DFT results

## Fe6PdPt (space group P4/mmm, no. 123)
r2SCAN results
remark: doubtful: it includes the strain energy of another functional's geometry
formation energy: -0.05 eV/atom

## As4CMoV4 (space group P3m1, no. 156)
PBEsol results
formation energy: -0.36 eV/atom

## Cd2HgSeTe2 (space group I-4m2, no. 119)
PBEsol results
formation energy: -0.35 eV/atom

## HfO4Zr (space group Pc, no. 7)
PBEsol results
formation energy: -3.63 eV/atom

## CuAuNiGa (space group F-43m)
PBE results
formation energy: -0.11 eV/atom

## InP
PBE+D3(BJ) results
formation energy: -0.23 eV/atom
lab value: formation enthalpy -88.7 kJ/mol (298 K)

## SnGe2Te3 (space group P4/mmm)
LAK results
remark: doubtful: it includes the strain energy of another functional's geometry
formation energy: 0.07 eV/atom

## HfSSe (space group P3m1, no. 156)
PBE+D3(BJ) results
formation energy: -1.52 eV/atom

## CuIr (space group P4/mmm, no. 123)
PW91 results
formation energy: 0.27 eV/atom

## As2B3InN2 (space group Pmm2, no. 25)
rev-vdW-DF2 results
formation energy: 0.36 eV/atom

## LaIr5 (space group P6/mmm)
r2SCAN results
formation energy: -0.33 eV/atom

## YAlBN3 (space group P3m1)
r2SCAN results
formation energy: -0.81 eV/atom

## Nb4S3Se3Te2 (space group P3m1)
LDA results
remark: doubtful: it includes the strain energy of another functional's geometry
formation energy: -0.95 eV/atom

## BiS3Sb (space group C2, no. 5)
WC results
formation energy: -0.37 eV/atom

## AlGaLaSb3 (space group P3m1, no. 156)
PBEsol results
formation energy: -0.18 eV/atom

## La4O9Y2 (space group R3, no. 146)
PBEsol results
formation energy: -3.49 eV/atom

## BaLi2 (space group P6/mmm, no. 191)
PBE+D3(BJ) results
formation energy: 0.08 eV/atom

## NbFeSb (space group F-43m)
PBE results
remark: doubtful
formation energy: -0.36 eV/atom

## AsGa3InSb3 (space group P3m1, no. 156)
AM05 results
formation energy: -0.12 eV/atom

## ScTaP2Cl2 (space group R-3m)
PET-OMat-S (machine-learned potential) results
formation energy: -0.54 eV/atom

## Hf2NbO8W (space group Cmmm, no. 65)
LDA results
formation energy: -3.15 eV/atom

## NbO8Ti3 (space group C2/m, no. 12)
PBEsol results
formation energy: -3.01 eV/atom

## stannite Cu2HgSiTe4 (space group I-42m)
PBEsol results
formation energy: -0.09 eV/atom

## S5SbTa (space group I4mm, no. 107)
SevenNet-l3i5 (machine-learned potential) results
formation energy: -0.11 eV/atom